cyclo[CH2CH2CH2CHCH]* on Si-terminated NiSi2(111) | optB88-vdW//rev-vdW-DF2 (remark: the same calculation in rev-vdW-DF2 missed its lab check on binding energies) | harmonic Gibbs free energy of adsorption at 10 Pa and 200 °C: 0.14 eV | harmonic Gibbs free energy of adsorption at 10 Pa and 300 °C: 0.42 eV | harmonic Gibbs free energy of adsorption at 10 Pa and 400 °C: 0.71 eV
amorphous In-Ga-Zn-O (In:Ga:Zn = 1:3:2), In atom (bonded to 5 O; to 6 O without the defect; 2.44 Å from the defect) at an O vacancy holding one H (charge -1; as H on metal; the missing O was bonded to 1 In, 1 Ga and 1 Zn; nearest metals Zn at 1.5 Å, Ga at 1.6 Å, In at 2.4 Å, Ga at 3.1 Å and Zn at 3.3 Å) | HSE06 on r2SCAN geometries (remark: such values missed their lab check, which had only other elements; a learned potential made the glass; the structure isn't a minimum in HSE06; metals trap two of the electrons, and in HSE06 such forms are almost never as stable as charge +1) | ¹¹⁵In nuclear quadrupole coupling constant (C_Q): -215 MHz
alpha-alumina (R-3c), complex of carbon replacing aluminum and the oxygen self-interstitial, charge +1, atom: C with 4 O at 1.38 to 1.42 Å, part of the defect | HSE06 ΔSCF on r2SCAN geometries (remark: such values missed their lab check) | C 1s core-level shift with respect to C_Al in the +1 charge state: -0.05 eV
AlN(0001), with NH2 on three in four of the top Al atoms and NH3 on the rest, MoCl5 adsorbed, 1.00 nm² cell | HSE06-D3(BJ)//r2SCAN+rVV10 (remark: not checked against measurements; includes a surface proton's move; the polar slab has an unscreened field) | E_ads of the molecule (negative = bound): -1.76 eV
B_Rh in RhAl(110) (Al/Rh-terminated, site depth 4.3 Å) | BEEF-vdW on rescaled rev-vdW-DF2 geometries (remark: the same calculation in rev-vdW-DF2 missed its lab check on pure metals) | substitution energy E_sub with BH3 gas minus 3/2 H2 as the B reservoir and solid Rh as the Rh reservoir: 3.70 eV
near-surface O out-diffusion in Nb(110), oxygen at 1.6 atoms/nm², resurfacing from the most favorable site at most 2.15 Å deep to the most favorable surface site | r2SCAN+rVV10 + harmonic transition-state theory on rescaled rev-vdW-DF2 geometries and vibrations | base-10 logarithm of the rate constant in s⁻¹ at 200 °C: 9.2 | base-10 logarithm of the rate constant in s⁻¹ at 300 °C: 9.9 | base-10 logarithm of the rate constant in s⁻¹ at 400 °C: 10.3
BCl3 adsorbed on hydroxylated wurtzite ZnO(10-10), with 3.0 terminal OH, 3.0 bridging OH and 3.0 H2O per nm², coverage 0.75 per nm², reacted: split into BOHCl2 (with OH from the surface, unbound) and Cl (on Zn), 1 B-Cl bond opened | RPBE-D3//r2SCAN+rVV10 (remark: not checked against measurements; other products may be lower) | reactive adsorption energy relative to the gas-phase molecule (negative = exothermic): -1.73 eV
H interstitial near the interfaces of Hf0.5Zr0.5O2 on SiO2 on Si(001), 2.8 Å into the amorphous SiO2 from interface 3, the second interface of SiO2 with Hf0.5Zr0.5O2, bonded to 1 O at charge +1, bonded to 1 Si at charge -1 | HISS (remark: one site in one model; shallow levels aren't counted; includes a wider rearrangement of the stack) | stable charge state q for EF = EV (Si): 1 e | stable defect charge at the n-type limit of the Si gap (EF = E_CBM): -1 e
polar orthorhombic (Pca21) Hf0.5Zr0.5O2 with Gd on 6.25% of the cation sites and compensating vacancies on 1.56% of the O sites, (111) layer strained biaxially by -3%, random alloy modelled by a single Hf15Zr15Gd2O63 SQS, no domain walls, long axis as 1 and polarization direction as 3, fluorite taken as the nonpolar reference | DFT (LDA) (remark: not checked against measurements) | piezoelectric constant e33: -2.90 C/m² | piezoelectric constant e31: -0.08 C/m² | piezoelectric constant e32: -2.05 C/m² | piezoelectric constant e15: 0.11 C/m² | piezoelectric constant e24: 1.00 C/m²
dissociative electron attachment to gas-phase Ta(OH)4 forming OH⁻ and Ta(OH)3 | CCSD(T)//ωB97X-D3(BJ) (remark: not checked against measurements) | Eth (thermochemical, 0 K): 2.55 eV
5-atom Ti cluster on the bare ZrN(100) surface, unreacted with the surface | DFT (PBEsol) (remark: the same calculation in r2SCAN+rVV10 missed its lab check) | energy of the heaped or upright form less the flat-lying form: -0.14 eV
Σ21 (4-21)[11-2] symmetric tilt grain boundary in fluorite CoSi2 | LAK + Landauer transport (remark: the same calculation in r2SCAN missed its lab check on pure metals' clean boundaries; may depend on the cell's size) | resistance-area product: 1.80 fΩ m² | R̄: 58.9 % | Landauer conductance per unit area: 0.3274 ×10¹⁵ S/m²
amorphous indium gallium zinc oxide (In:Ga:Zn = 2:3:1 in atomic ratio) with interstitial hydrogen, sample #8, 174 atoms | HISS + transition-state theory with r2SCAN prefactors (remark: a learned potential made the glass; the activation energy is too high, to judge by measurements) | effective activation energy of defect diffusion, charge state +1, 100 to 400 °C: 1.46 eV | log D0 (base 10, D0 in cm²/s) from the Arrhenius relation D = D0 exp(-Ea/kT), q = +1, 100 to 400 °C: -1.1
Si-substituted Pca2₁ ZrO2, 6.25% of cation sites, on a (001) polar-phase template at 0% epitaxial strain, in its own energetically favored orientation, one Zr30Si2O64 quasirandom configuration | DFT (r2SCAN) (remark: not checked against measurements) | calculated E_gap (counting any defect levels): 4.3 eV
a-SiO2 surface at a coverage of 4.1 F nm⁻², etch step (*O)SiF3 + FNO(g) → *ONO + SiF4(g) (FNO breaking the last Si-O back bond; once the site has reacted with 1 HF), scission of the 1.61 Å bond at the Si with starting bonds Si-F 1.56, 1.57, 1.57 Å and Si-O 1.61 Å, in-plane cell area 1.45 nm² | r2SCAN+rVV10 (remark: one patch of a glass that a learned potential made; one site of one small amorphous model; the surface is metastable, as it has a lower form) | length of the new oxygen–nitrogen bond in the reaction product: 1.60 angstrom
gas-phase dissociative ionization e⁻ + AgCl(CNMe) → AgCl⁺ + CNMe + 2 e⁻, CNMe: methyl isocyanide | CCSD(T)//ωB97X-D3(BJ) (remark: not checked against measurements) | Eth (thermochemical, 0 K): 11.63 eV
BuNH2 adsorbed on hydroxylated anatase TiO2(001), with 4.7 terminal OH per nm², coverage 0.78 per nm², reacted: C4H12N (with H from the surface, unbound) | ωB97M-V//r2SCAN+rVV10 (remark: not checked against measurements; the real surface's reconstruction is left out; other products may be lower) | reactive adsorption energy relative to the gas-phase molecule (negative = exothermic): -1.30 eV
a shorted capacitor of polar (Pca21) Hf0.5Zr0.5O2 (001) between Mo(110) electrodes, 8 cation planes thick, ordered alloy, bcc Mo strained to fit the film, abrupt single-domain model, polarization counted from cubic fluorite, with W in place of all the outermost cations and 1 O added for each outermost cation at its top interface, polarized toward the top interface, planes counted from the interface that the polarization points away from | r2SCAN+rVV10 (remark: not checked against measurements) | layer-resolved out-of-plane cation–anion polar shift (cation layer 8): 0.37 angstrom
the reaction Ti(NH3)* → Ti* + NH3* on N/Ti-terminated TiN(100) | rev-vdW-DF2 (remark: this method missed its lab check) | activation barrier relative to the adsorbed reactant: 0.59 eV
amorphous In-Ga-Zn oxide (In:Ga:Zn = 2:1:1), O atom (bonded to 3 In; 3.13 Å from the defect) at an O vacancy holding one H (charge +1; as H on metal; the missing O was bonded to 1 In and 2 Ga; nearest metals In at 1.9 Å, Ga at 2.4 Å, Ga at 2.7 Å, Zn at 3.2 Å and Zn at 3.3 Å) | LAK on r2SCAN geometries (remark: such values missed their lab check; a learned potential made the glass) | C_Q (e²qQ/h) of ¹⁷O: -4.55 MHz
adsorbate-free W(110), C atom (in CO; bonded to O, and to 3 W of the surface) of reacted Mo(CO)6 (split into C5MoO5 (on W) and CO (on W)), adsorbed at an areal density of 0.88/nm² | r2SCAN ΔSCF on r2SCAN+rVV10 geometries (remark: not checked against measurements; other products may be lower) | C 1s core-level shift (work function of the adsorbate-free surface added) with respect to C bound to O and Mo in gaseous molybdenum hexacarbonyl: -3.22 eV | initial-state part of the C 1s shift (relative to C bonded to O and Mo in gaseous hexacarbonylmolybdenum, after adding the adsorbate-free surface's work function): -0.30 eV | final-state (screening) part of the C 1s shift (relative to C bonded to O and Mo in gaseous hexacarbonylmolybdenum, after adding the adsorbate-free surface's work function): -2.92 eV
formation of the TaCl2⁺/Cl⁻ ion pair in electron collisions with free TaCl3 molecules | B2GP-PLYP-D3(BJ)//ωB97X-D3(BJ) (remark: not checked against measurements; a ground state's spin is unsure) | Eth (thermochemical, 0 K): 9.07 eV
SiH3(NMe2) adsorbed on 4H-SiC(0001), with one OH on each top Si atom, coverage 1.02 per nm², intact | r2SCAN+rVV10 (remark: an idealized termination) | sum of the net atomic Bader charges over the adsorbate: 0.06 e | E_vac(after adsorption) − E_vac(before adsorption): -0.29 eV
gaseous SiH3(StBu), name: (tert-butanethiolato)silane | PBE0-D3(BJ)//ωB97X-D3(BJ) (remark: not checked against measurements; the ion is at best metastable) | electron affinity (adiabatic): -0.47 eV | VDE of the anion: 1.13 eV